First-principles data

Compound & Symmetry & Case & Theory & Remark & Result \\
\hline
Al16 Ir7 Ti6 & #225 & Cd dopant on an Al site (CdAl) (13-fold site), 1 out of 16 & r2SCAN & doubtful & density of electronic states g(E) within roughly 0.4 eV on either side of the Fermi level 0.557 states/eV per atom \\
C1 Sc2 & #164 & Ge dopant on a C site (GeC), with 11.1% germanium & SG4 & - & density of electronic states g(E) within roughly 0.4 eV on either side of the Fermi level 0.860 states/eV per atom \\
permingeatite (Cu3SbSe4) & - & Ir dopant on a Sb site (IrSb), 1 out of 4 & LDA & - & density of electronic states g(E) within roughly 0.4 eV on either side of the Fermi level 0.379 states/eV per atom \\
L12 TaCo3 & Pm-3m & W substituting for Ta, 25% W & WC & - & density of electronic states g(E) within roughly 0.4 eV on either side of the Fermi level 0.973 states/eV per atom \\
Sc3Ni8In & P3m1 & - & HSE06 & - & density of electronic states g(E) within roughly 0.4 eV on either side of the Fermi level 0.470 states/eV per atom \\
Ta2Ru5As & Pbam & - & r2SCAN & - & density of electronic states g(E) within roughly 0.4 eV on either side of the Fermi level 0.454 states/eV per atom \\
Sc2FeCo3 & R-3m & Hf substituting for Sc, 1 in 8 & PBEsol & - & density of electronic states g(E) within roughly 0.4 eV on either side of the Fermi level 1.073 states/eV per atom; spin polarization near the Fermi level -23.67 %; net spin magnetic moment per cell 13.83 Bohr magnetons; maximum local spin moment 1.897 Bohr magnetons \\
gamma-Nb4N3 & - & - & optB88-vdW & - & density of electronic states g(E) within roughly 0.4 eV on either side of the Fermi level 0.406 states/eV per atom \\
C2 Mo3 N2 Ru1 & #164 & Mn dopant on a Mo site (MnMo) (next to 3 C and 3 N), 1 out of 12 & r2SCAN & - & density of electronic states g(E) within roughly 0.4 eV on either side of the Fermi level 0.533 states/eV per atom \\
Ga1 Ir1 Rh1 Ti1 & #119 & Zr dopant on a Ti site (ZrTi), 1 out of 8 & PBEsol & - & density of electronic states g(E) within roughly 0.4 eV on either side of the Fermi level 0.295 states/eV per atom \\
C4 Hf2 Nb1 Ta1 & #166 & neutral Ta-on-Nb antisite defect (TaNb), periodic cell with 32 atoms & r2SCAN & - & density of electronic states g(E) within roughly 0.4 eV on either side of the Fermi level 0.275 states/eV per atom \\
Al1 Ni2 V1 & #225 & Sn dopant on an Al site (Sn_Al), 1 out of 8 & HSE06 & - & density of electronic states g(E) within roughly 0.4 eV on either side of the Fermi level 0.487 states/eV per atom \\
TiPdNiAl & F-43m & neutral Ni vacancy, 32-atom cell & PBEsol & - & density of electronic states g(E) within roughly 0.4 eV on either side of the Fermi level 0.778 states/eV per atom \\
CrSi2-type TaGe2 & - & - & HSE06 & - & density of electronic states g(E) within roughly 0.4 eV on either side of the Fermi level 0.267 states/eV per atom \\
Ag2 As1 Se4 Sn1 & #1 & - & N12 & doubtful: the cell's symmetry or starting geometry may have kept it from a lower structure & density of electronic states g(E) within roughly 0.4 eV on either side of the Fermi level 0.398 states/eV per atom \\
Mo3 Ta4 & #139 & neutral Ta-site vacancy (VTa) (8-fold site), periodic cell with 35 atoms & r2SCAN & - & density of electronic states g(E) within roughly 0.4 eV on either side of the Fermi level 0.895 states/eV per atom \\
Hf1 Nb1 S8 Sn2 & #156 & Bi dopant on a Sn site (BiSn) (site 2 of 2), 1 out of 6 & r2SCAN+D3(BJ) & - & density of electronic states g(E) within roughly 0.4 eV on either side of the Fermi level 0.238 states/eV per atom \\
Ta2WMoSe8 & P-6m2 & P substituting for Se (site 2 of 4), 1 in 32 & rMS-RPBEl & doubtful: the cells may differ in a second way, such as a distortion that only some of them made, so their differences needn't come from the stated change & density of electronic states g(E) within roughly 0.4 eV on either side of the Fermi level 0.416 states/eV per atom \\
Bi1 Se4 Te1 & #2 & Sn dopant on a Bi site (SnBi), 1 out of 6 & r2SCAN+D3(BJ) & - & density of electronic states g(E) within roughly 0.4 eV on either side of the Fermi level 0.419 states/eV per atom \\
Pt7PdGe3Si5 & Pm & neutral Si vacancy (site 4 of 5), 32-atom cell & HSE06 & - & density of electronic states g(E) within roughly 0.4 eV on either side of the Fermi level 0.180 states/eV per atom \\
Ag3 Au1 La4 & #6 & - & r2SCAN & - & density of electronic states g(E) within roughly 0.4 eV on either side of the Fermi level 0.897 states/eV per atom; energy relative to the composition-weighted average of LaAu and LaAg in their Pnma forms -2.233 meV/atom \\
Ca4 Sc1 Te8 Y3 & #166 & Zr dopant on an Y site (ZrY), 1 out of 6 & HSE06 & - & density of electronic states g(E) within roughly 0.4 eV on either side of the Fermi level 0.330 states/eV per atom \\
Ga1 In1 P2 & #123 & - & optB88-vdW & - & density of electronic states g(E) within roughly 0.4 eV on either side of the Fermi level 0.523 states/eV per atom; energy relative to the composition-weighted average of InP and GaP in their Fm-3m forms 41.18 meV/atom \\
Cu1 Ir1 Ni1 S4 & #74 & Nb dopant on an Ir site (NbIr), 1 out of 4 & HSE06 & doubtful: the cells may be in different spin or electronic states, so their differences needn't come from the stated change & density of electronic states g(E) within roughly 0.4 eV on either side of the Fermi level 0.220 states/eV per atom \\
B2 Rh5 Sc2 Zn1 & #127 & - & WC & - & density of electronic states g(E) within roughly 0.4 eV on either side of the Fermi level 0.367 states/eV per atom \\
C5 Hf2 Ti6 & #8 & neutral C-site vacancy (VC) (site 1 of 4), periodic cell with 26 atoms & LDA & - & density of electronic states g(E) within roughly 0.4 eV on either side of the Fermi level 0.642 states/eV per atom \\
Cu4 Pd1 Sb3 Sr2 & #115 & neutral Sr interstitial (Sr_i), periodic cell with 30 atoms & PBEsol & - & density of electronic states g(E) within roughly 0.4 eV on either side of the Fermi level 0.313 states/eV per atom \\
hexagonal close-packed Ni & - & substitutional Pt atom (PtNi), 1 out of 36 & r2SCAN & - & density of electronic states g(E) within roughly 0.4 eV on either side of the Fermi level 1.382 states/eV per atom; spin polarization near the Fermi level -77.86 %; net spin magnetic moment per cell 24.31 Bohr magnetons; maximum local spin moment 0.780 Bohr magnetons \\
Hf2Ge & I4/mcm & Sc substituting for Hf, 1 in 16 & PBEsol & - & density of electronic states g(E) within roughly 0.4 eV on either side of the Fermi level 0.515 states/eV per atom \\
La1 Mg1 Ni2 P2 & #164 & Al dopant on a Mg site (AlMg), 1 out of 4 & r2SCAN & - & density of electronic states g(E) within roughly 0.4 eV on either side of the Fermi level 0.394 states/eV per atom \\
Ge1 Ta1 V1 & #189 & Sn dopant on a vanadium site (Sn_V), 1 out of 9 & HSE06 & - & density of electronic states g(E) within roughly 0.4 eV on either side of the Fermi level 0.283 states/eV per atom; spin polarization near the Fermi level -3.74 %; net spin magnetic moment per cell 9.734 Bohr magnetons; maximum local spin moment 1.753 Bohr magnetons \\
BaNi4O8 & R-3m & Br substituting for Ni (site 2 of 2), 1 in 8 & PBEsol & - & density of electronic states g(E) within roughly 0.4 eV on either side of the Fermi level 0.578 states/eV per atom; spin polarization near the Fermi level 54.09 %; net spin magnetic moment per cell 4.984 Bohr magnetons; maximum local spin moment 1.194 Bohr magnetons \\